SevenNet-l3i5 (machine-learned potential) predicts that intermetallic WCo₂Zn (P4/mmm) (remark: doubtful: it relaxed to a cell whose proportions differ from the given one's by over 8%) has a Voigt–Reuss–Hill shear modulus of 80.25 GPa, an isotropic Young's modulus in the Voigt–Reuss–Hill (VRH) scheme of 219.9 GPa, an elastic stiffness constant C11 of 453.4 GPa, an elastic stiffness constant C12 of 192.9 GPa, an elastic stiffness constant C13 of 223.5 GPa and an elastic stiffness constant C33 of 356.3 GPa. SevenNet-0 (machine-learned potential) predicts that Zr₂PdSi₂ (zirconium palladium silicide) (C2/m) has a Voigt–Reuss–Hill shear modulus of 42.62 GPa, an isotropic Young's modulus in the Voigt–Reuss–Hill (VRH) scheme of 116.5 GPa, an isotropic Poisson ratio (VRH) of 0.367, a longitudinal sound velocity vl (polycrystalline) of 5.555 km s⁻¹, a vt (polycrystal) of 2.543 km s⁻¹ and a Debye temperature from elastic constants of 329.4 K. PET-OMat-S (machine-learned potential) predicts that HgCdTeSe (P4/mmm) has a Voigt–Reuss–Hill shear modulus of 21.43 GPa, an isotropic Young's modulus in the Voigt–Reuss–Hill (VRH) scheme of 56.48 GPa, an elastic stiffness constant C11 of 82.20 GPa, an elastic stiffness constant C12 of 44.72 GPa, an elastic stiffness constant C13 of 33.44 GPa and an elastic stiffness constant C33 of 79.36 GPa. MACE-MPA-0 (machine-learned potential) predicts that Sc₄SnTe₃ (scandium tin telluride) (Pm3̄m) (on the lattice of Sc4GeTe3) has a Voigt–Reuss–Hill shear modulus of 38.85 GPa, an isotropic Young's modulus in the Voigt–Reuss–Hill (VRH) scheme of 98.35 GPa, an elastic stiffness constant C11 of 175.1 GPa, an elastic stiffness constant C12 of 17.46 GPa, an elastic stiffness constant C44 of 23.15 GPa and an isotropic Poisson ratio (VRH) of 0.266. SevenNet-0 (machine-learned potential) gives intermetallic Ta₄V₅ (P3̄m1) a Voigt–Reuss–Hill shear modulus of 39.57 GPa, an isotropic Young's modulus in the Voigt–Reuss–Hill (VRH) scheme of 111.3 GPa, an elastic stiffness constant C11 of 247.5 GPa, an elastic stiffness constant C12 of 163.7 GPa, an elastic stiffness constant C13 of 179.3 GPa and an elastic stiffness constant C33 of 260.7 GPa. SevenNet-0 (machine-learned potential) gives Hf5C4S (R-3m) a Voigt–Reuss–Hill shear modulus of 110.7 GPa, an isotropic Young's modulus in the Voigt–Reuss–Hill (VRH) scheme of 282.9 GPa, an elastic stiffness constant C11 of 363.8 GPa, an elastic stiffness constant C12 of 123.9 GPa, an elastic stiffness constant C13 of 142.9 GPa and an elastic stiffness constant C33 of 358.2 GPa. MACE-MPA-0 (machine-learned potential) gives Ta3W2Mo4 (P-3m1) a Voigt–Reuss–Hill shear modulus of 112.2 GPa, an isotropic Young's modulus in the Voigt–Reuss–Hill (VRH) scheme of 301.4 GPa, an elastic stiffness constant C11 of 460.3 GPa, an elastic stiffness constant C12 of 237.4 GPa, an elastic stiffness constant C13 of 261.7 GPa and an elastic stiffness constant C33 of 437.6 GPa. SevenNet-l3i5 (machine-learned potential) predicts that Mn₂₃C₆ (manganese carbide) (Fm3̄m) (at 1.5 GPa) has a Voigt–Reuss–Hill shear modulus of 84.68 GPa, an isotropic Young's modulus in the Voigt–Reuss–Hill (VRH) scheme of 229.2 GPa, an elastic stiffness constant C11 of 373.5 GPa, an elastic stiffness constant C12 of 203.8 GPa, an elastic stiffness constant C44 of 84.57 GPa and an isotropic Poisson ratio (VRH) of 0.353. MACE-MPA-0 (machine-learned potential) gives V₂Si (vanadium silicide) (I4/mcm) a Voigt–Reuss–Hill shear modulus of 79.15 GPa, an isotropic Young's modulus in the Voigt–Reuss–Hill (VRH) scheme of 206.9 GPa, an elastic stiffness constant C11 of 265.1 GPa, an elastic stiffness constant C12 of 169.1 GPa, an elastic stiffness constant C13 of 124.7 GPa and an elastic stiffness constant C33 of 252.1 GPa. PET-OMat-S (machine-learned potential) predicts that intermetallic Co₉ZnGa₂ (P4/mmm) has a Voigt–Reuss–Hill shear modulus of 50.79 GPa, an isotropic Young's modulus in the Voigt–Reuss–Hill (VRH) scheme of 138.8 GPa, an elastic stiffness constant C11 of 206.2 GPa, an elastic stiffness constant C12 of 157.1 GPa, an elastic stiffness constant C13 of 156.5 GPa and an elastic stiffness constant C33 of 206.9 GPa. PET-OMAD-S (machine-learned potential) predicts that Ag₄WO₅ (silver tungsten oxide) (I4/m) has a Voigt–Reuss–Hill shear modulus of 39.99 GPa, an isotropic Young's modulus in the Voigt–Reuss–Hill (VRH) scheme of 102.8 GPa, an elastic stiffness constant C11 of 99.90 GPa, an elastic stiffness constant C12 of 36.57 GPa, an elastic stiffness constant C13 of 57.23 GPa and an elastic stiffness constant C33 of 324.6 GPa. PET-OMat-S (machine-learned potential) predicts that Ca6Fe2O (Fm-3m) has a Voigt–Reuss–Hill shear modulus of 17.64 GPa, an isotropic Young's modulus in the Voigt–Reuss–Hill (VRH) scheme of 42.47 GPa, an elastic stiffness constant C11 of 37.18 GPa, an elastic stiffness constant C12 of 17.28 GPa, an elastic stiffness constant C44 of 25.87 GPa and an isotropic Poisson ratio (VRH) of 0.204.